DFT results

r2SCAN gives the (0001) facet of Ir3Ti (P63/mmc, No. 194) (8.8-Å-thick slab) a workfunction of 4.9 eV.
LDA predicts that neutral V(As) (site 3 of 5) in Ga2In4PAs5 (Pm, No. 6) (24-site supercell) (remark: doubtful) has a total magnetization of the cell of 0.351 μ_B and a maximum atom-resolved spin moment of 0.070 μ_B.
r2SCAN+D3(BJ) predicts that a sheet of HfZr2STe5 (Cm) (1 layer) has a formation energy per atom of -1.1 eV per atom.
PBEsol gives Zr(Hf) (site 3 of 3) in TiHf5C6 (P4/mmm, No. 123) (1 of 20 replaced) an electronic density of states near the Fermi level (within about 0.4 eV) of 0.151 states/eV per atom.
N12-SX gives PtSn2S2Se4 (P3m1, No. 156) a calculated largest gap near E_F of 0.851 eV and a calculated highest occupied to lowest unoccupied eigenvalue gap of 0.851 eV.
PBEsol gives neutral V(Co) in Al4CuCo2Ru (R-3m, No. 166) (32-site supercell) an electronic density of states near the Fermi level (within about 0.4 eV) of 0.500 states/eV per atom.
r2SCAN+rVV10 gives Zr(Ti) in Zn9Ti2La (R-3m, No. 166) (Zr doping level: 12.5%) an electronic density of states near the Fermi level (within about 0.4 eV) of 0.404 states/eV per atom, a spin polarization near E_F of -8.47 %, a total magnetization of the cell of 12.07 μ_B and a maximum atom-resolved spin moment of 1.271 μ_B.
r2SCAN+rVV10 predicts that a neutral N vacancy (site 5 of 6) in Ga3AlB4N8 (Cm) (32-atom cell) has a total magnetization of the cell of 1 μ_B and a maximum atom-resolved spin moment of 0.074 μ_B.